| Crystal | Space group | System | Functional | Remark | Result |
|---|---|---|---|---|---|
| ordered Sc0.5In0.5N | P3m1 | biaxial ε∥ = -2%, (0001) plane | r2SCAN | - | lowest zone-center optical phonon frequency (negative if imaginary) 116.6 cm⁻¹; mean electronic dielectric constant ε∞ 6.193 |
| chalcopyrite CuGaSe2 | I-42d | +0.8% biaxial strain in the (001) plane | LDA | - | lowest zone-center optical phonon frequency (negative if imaginary) 67.92 cm⁻¹ |
| MoSeTe | P-6m2 | biaxial ε∥ = -4.5%, (0001) plane | PET-OMat-S+D3(BJ) (machine-learned potential) | - | lowest zone-center optical phonon frequency (negative if imaginary) 26.49 cm⁻¹ |
| BaAl2SnO6 | P4/mmm | - | MACE-MPA-0 (machine-learned potential) | - | lowest zone-center optical phonon frequency (negative if imaginary) -165.7 cm⁻¹ |
| MoSiC2 | P63mc | +2% biaxial strain in (0001), no Poisson relaxation | PBE | - | lowest zone-center optical phonon frequency (negative if imaginary) 82.52 cm⁻¹ |
| GeSb2S2Te2 | - | sheet, +1.6% equibiaxial in-plane strain | rVV10 | - | lowest zone-center optical phonon frequency (negative if imaginary) 26.70 cm⁻¹ |
| SiGe | P3m1 | +1.6% biaxial strain in the (0001) plane, other dimensions held | PET-OMAD-S (machine-learned potential) | - | lowest zone-center optical phonon frequency (negative if imaginary) 55.97 cm⁻¹ |
| B2 nickel monoaluminide | - | +1% axial strain in the [111] direction | PET-OMAD-S (machine-learned potential) | - | lowest zone-center optical phonon frequency (negative if imaginary) 282.8 cm⁻¹ |
| WSeTe | P-6m2 | - | rev-vdW-DF2 | - | lowest zone-center optical phonon frequency (negative if imaginary) 22.95 cm⁻¹ |
| yttrium oxytelluride | I4/mmm | - | r2SCAN | - | lowest zone-center optical phonon frequency (negative if imaginary) 66.39 cm⁻¹ |
| tantalum arsenide | I41md | - | LDA | - | lowest zone-center optical phonon frequency (negative if imaginary) 127.7 cm⁻¹ |
| antifluorite sodium sulfide | Fm-3m | - | PET-OMat-S (machine-learned potential) | - | lowest zone-center optical phonon frequency (negative if imaginary) 178.5 cm⁻¹ |
| wurtzite cadmium telluride | P63mc | +0.5% axial strain in the [1-100] direction | PBE | - | lowest zone-center optical phonon frequency (negative if imaginary) 27.22 cm⁻¹ |
| ordered Hf0.5Ti0.5O2 | P-4m2 | lattice parameters set to HfZrO4 values | PBEsol | - | lowest zone-center optical phonon frequency (negative if imaginary) -170.4 cm⁻¹ |
| KAlMo2O8 | P-3m1 | at 4.5 GPa | PBEsol | - | lowest zone-center optical phonon frequency (negative if imaginary) -67.90 cm⁻¹; mean electronic dielectric constant ε∞ 3.315; directionally averaged long-wavelength refractive index 1.821; linear birefringence (e-ray index minus o-ray index) -0.046 |
| tungsten ditelluride | - | sheet, +0.8% equibiaxial in-plane strain | PBEsol | - | lowest zone-center optical phonon frequency (negative if imaginary) 121.4 cm⁻¹ |
| Sb4PO4I | C2/m | - | MACE-MPA-0 (machine-learned potential) | - | lowest zone-center optical phonon frequency (negative if imaginary) -62.93 cm⁻¹ |
| TiWAl6 | P4/mmm | - | PET-OMat-S (machine-learned potential) | - | lowest zone-center optical phonon frequency (negative if imaginary) 126.1 cm⁻¹ |
| Si3C5 | P-43m | biaxial ε∥ = -2.25%, (001) plane | WC | - | lowest zone-center optical phonon frequency (negative if imaginary) 376.4 cm⁻¹ |
| RuPtNiSi6 | P3m1 | - | MACE-MPA-0 (machine-learned potential) | - | lowest zone-center optical phonon frequency (negative if imaginary) 41.85 cm⁻¹ |
| ordered GeS0.5Se1.5 | C2 | +0.8% axial strain in the [001] direction | PET-MAD-S 1.6 (machine-learned potential) | - | lowest zone-center optical phonon frequency (negative if imaginary) 60.80 cm⁻¹ |
| SrBaHf2O6 | P4/mmm | +1.6% biaxial strain in (110), no Poisson relaxation | CHGNet 0.3.0 (machine-learned potential) | - | lowest zone-center optical phonon frequency (negative if imaginary) 30.99 cm⁻¹ |
| Cd7SeTe6 | R-3m | - | PET-OMAD-S (machine-learned potential) | - | lowest zone-center optical phonon frequency (negative if imaginary) 15.32 cm⁻¹ |
| RuFeS4 | P2/m | - | LDA | - | lowest zone-center optical phonon frequency (negative if imaginary) 185.8 cm⁻¹ |
| hexagonal gallium phosphide | - | biaxial ε∥ = +2%, (10-10) plane | vdW-DF-cx | - | lowest zone-center optical phonon frequency (negative if imaginary) 73.22 cm⁻¹ |
| cobalt chloride | - | sheet, +3.6% equibiaxial in-plane strain | RPBE | - | lowest zone-center optical phonon frequency (negative if imaginary) 134.8 cm⁻¹ |
| Nb3TiO8 | P-43m | - | MACE-MPA-0 (machine-learned potential) | - | lowest zone-center optical phonon frequency (negative if imaginary) 87.03 cm⁻¹ |
| ordered Mg0.5Cd0.5Te | P-4m2 | -2.4% axial strain in the [001] direction | PBE | - | lowest zone-center optical phonon frequency (negative if imaginary) 43.30 cm⁻¹ |
| tungsten trisulfide | Pm-3m | +4.5% biaxial strain in (001), no Poisson relaxation | PBEsol | doubtful | lowest zone-center optical phonon frequency (negative if imaginary) -131.9 cm⁻¹ |
| CsAg2In2As3 | P-4m2 | biaxial ε∥ = -0.75%, (001) plane | PBEsol | - | lowest zone-center optical phonon frequency (negative if imaginary) -57.73 cm⁻¹ |
| Pb2ZrSnO6 | Pmm2 | - | SevenNet-0 (machine-learned potential) | - | lowest zone-center optical phonon frequency (negative if imaginary) -57.09 cm⁻¹ |
| CdZnSeTe | P3m1 | biaxial ε∥ = -1%, (0001) plane | PBE | - | lowest zone-center optical phonon frequency (negative if imaginary) -31.18 cm⁻¹ |